Crystal; Symmetry; Functional; Remark; Magnetic moment [μB per atom]
Cr-Fe-Pd compound CrFe2Pd2; I4/mmm; DFT-r2SCAN; doubtful; 0.61